Calculated properties

| Crystal | Space group | Theory | Calculated energy gap [eV] |
|---|---|---|---|
| SrNi2Sb4 | No. 139 | r2SCAN meta-GGA | 0.00 |
| Rb2InAlSn4 | No. 4 | HSE06 hybrid DFT | 0.73 |
| MgAl2Te4 | No. 121 | HSE06 hybrid DFT | 2.28 |
| GeTe2Se2S6O18F6 | P-1 | HSE06+D3 | 2.14 |